Q: What does SCAN give for boron incorporated on the carbon sublattice (site 1 of 3) in Nb$_{3}$Hf$_{3}$C$_{5}$ (Cm, monoclinic) (20% B)?
A: The DOS near E$_{F}$ (about ±0.4 eV) is 0.325 states/eV per atom.